Simulation summary

When the magnesium–magnesium complex (Mg_Ga–Mg_Ga) in cubic GaP (charge -1, spin 1/2, about C2v symmetry, nucleus: Mg with 4 P at 2.45 to 2.49 Å, part of the defect, 2.49 Å from the atom with the most spin, mean of 2 alike) is calculated with r2SCAN on HSE06 geometries (remark: probably depends on the cell's size; the isotropic part lacks core polarization), the A_iso(²⁵Mg) is 1.33 MHz and the axial component b of the ²⁵Mg hyperfine tensor (A_∥ = A_iso + 2b) is -0.82 MHz. We ran r2SCAN on HSE06 geometries on the silicon–magnesium complex (Si_B–Mg_B) in cubic BN (space group F-43m) (charge +1, spin 1/2, about Cs symmetry, nucleus: Mg with 4 N at 1.82 to 1.85 Å, part of the defect, 1.84 Å from the atom with the most spin) (remark: the isotropic part lacks core polarization) and found that its A_iso(²⁵Mg) is 3.73 MHz and its axial component b of the ²⁵Mg hyperfine tensor (A_∥ = A_iso + 2b) is -3.20 MHz. We ran PBEsol on HSE06 geometries on the nitrogen–nitrogen complex (N_O–N_O) in B1 MgO (charge +2, spin 1, about D2h symmetry, nucleus: Mg with 5 O at 2.03 to 2.11 Å and 1 N at 2.34 Å, 2.34 Å from the atom with the most spin, mean of 4 alike) (remark: the isotropic part lacks core polarization) and found that its A_iso(²⁵Mg) is -3.18 MHz and its axial component b of the ²⁵Mg hyperfine tensor (A_∥ = A_iso + 2b) is -0.54 MHz. When the manganese–magnesium complex (Mn_Ga–Mg_Ga) in α-GaN (charge -1, spin 2, about Cs symmetry, nucleus: Mg with 4 N at 2.03 to 2.09 Å, part of the defect, 3.13 Å from the atom with the most spin) is calculated with PBEsol on HSE06 geometries (remark: the isotropic part lacks core polarization), the A_iso(²⁵Mg) is -0.47 MHz and the axial component b of the ²⁵Mg hyperfine tensor (A_∥ = A_iso + 2b) is -0.14 MHz. We ran PBEsol on HSE06 geometries on the magnesium–carbon complex (Mg_Ga–C_O) in β-Ga2O3 (charge 0, spin 1/2, on the O site with 3 Ga at a mean 1.91 Å and the Ga site with 6 O at a mean 2.00 Å, about C1 symmetry, nucleus: Mg with 5 O at 1.98 to 2.10 Å, part of the defect, 2.74 Å from the atom with the most spin) (remark: the isotropic part lacks core polarization) and found that its A_iso(²⁵Mg) is -4.44 MHz and its axial component b of the ²⁵Mg hyperfine tensor (A_∥ = A_iso + 2b) is -0.68 MHz. We ran r2SCAN on HSE06 geometries on the magnesium–carbon complex (Mg_Si–C_N) in β-Si3N4 (space group P6_3/m) (charge 0, spin 1/2, on the N site with 3 Si at a mean 1.73 Å, about C1 symmetry, nucleus: Mg with 3 N at 1.90 to 1.92 Å and 1 C at 2.27 Å, part of the defect, 2.27 Å from the atom with the most spin) (remark: the isotropic part lacks core polarization) and found that its A_iso(²⁵Mg) is -4.60 MHz and its axial component b of the ²⁵Mg hyperfine tensor (A_∥ = A_iso + 2b) is -2.26 MHz. We ran r2SCAN on HSE06 geometries on the magnesium–carbon complex (Mg_Hf–C_O) in monoclinic HfO2 (space group P2_1/c) (charge 0, spin 1, on the O site with 3 Hf at a mean 2.08 Å, about C1 symmetry, nucleus: Mg with 6 O at 1.99 to 2.31 Å and 1 C at 2.36 Å, part of the defect, 2.36 Å from the atom with the most spin) (remark: the ground state is unsure; the isotropic part lacks core polarization) and found that its A_iso(²⁵Mg) is 0.81 MHz and its axial component b of the ²⁵Mg hyperfine tensor (A_∥ = A_iso + 2b) is -0.35 MHz. When the tungsten–magnesium complex (W_Hf–Mg_Hf) in ordered Hf0.5Zr0.5O2 (space group Pc) (polar orthorhombic phase, Hf and Zr in alternate (001) planes, charge -1, spin 1/2, about C1 symmetry, nucleus: Mg with 6 O at 2.07 to 2.26 Å, part of the defect, 3.64 Å from the atom with the most spin) is calculated with DD-PBE0 on HSE06 geometries (remark: the isotropic part lacks core polarization), the A_iso(²⁵Mg) is 0.01 MHz and the axial component b of the ²⁵Mg hyperfine tensor (A_∥ = A_iso + 2b) is -0.10 MHz. We ran PBEsol on HSE06 geometries on the vacancy–magnesium complex (V_As–Mg_Ga) in zinc-blende GaAs (space group F-43m) (charge +1, spin 1/2, about C3v symmetry, nucleus: Mg with 3 As at 2.55 to 2.56 Å, part of the defect, 4.09 Å from the atom with the most spin) (remark: this charge is never the stable one; not fully relaxed; the isotropic part lacks core polarization) and found that its A_iso(²⁵Mg) is -5.09 MHz and its axial component b of the ²⁵Mg hyperfine tensor (A_∥ = A_iso + 2b) is -1.14 MHz.